Computed values

monolayer HfS2 on Sb(0001)
functional: r2SCAN+rVV10 with HSE06 band edges
remark: this method failed a lab check: a barrier's change between two contacts, against spectra
n-type barrier height: 0.237 eV
p-type barrier height: 1.82 eV